Task: estimate the DFT (r2SCAN) result for Ta₂V₃Si in P6₃/mmc, No. 194.
Answer: r2SCAN electron-phonon resistivity at 300 K in the lowest-resistivity direction 50.60 uOhm cm, resistivity anisotropy ρ_max/ρ_min (r2SCAN) 1.80, phonon contribution to the resistivity at 77 K (Ziman formula, r2SCAN meta-GGA) 9.69 uOhm cm, phonon-limited temperature coefficient of resistivity α (r2SCAN, 300 K) 0.375 % per K, Drude relaxation time at 300 K (r2SCAN) 5.8 fs and r2SCAN plasma frequency 3.44 eV